With PET-MAD-S 1.6 (machine-learned potential), we obtain for MoSe4Sn (space group P3m1) (remark: doubtful: it includes the strain energy of another functional's geometry) an E_f of -0.36 eV atom⁻¹.
Calculations on Hf4S2Se8Zr (space group P3m1) with r2SCAN+D3(BJ) yield an E_f of -1.62 eV atom⁻¹.
With MACE-MPA-0 (machine-learned potential), we obtain for ordered AlAs0.5P0.5 (space group R-3m) an E_f of -0.28 eV atom⁻¹.
Calculations on L12 MgAg3 (space group Pm-3m) with r2SCAN+rVV10 yield an electronic density of states near the Fermi level (within about 0.2 eV) of 0.273 states/eV per atom and a Fermi-surface average of v_F of 12.79 10⁵ m/s.
Calculations on PZT 50/50 (space group P4/mmm) with GGA-PBEsol yield a cell volume per atom of 13.1 Å3/atom.
With GGA-PBEsol, we obtain for Cu3In (space group P-3m1) a cell volume per atom of 14.4 Å3/atom.
Calculations on InO3Sc (space group R3c) ((10-10) in-plane biaxial strain of -0.5%) with MACE-MPA-0 (machine-learned potential) (remark: without LO-TO splitting) yield a top zone-centre optical mode of 611 cm^-1.
Calculations on a freestanding sheet of Se4SnTi (-0.75% in-plane biaxial strain) with GGA-PBEsol yield an E_vac − E_F of 5.75 eV.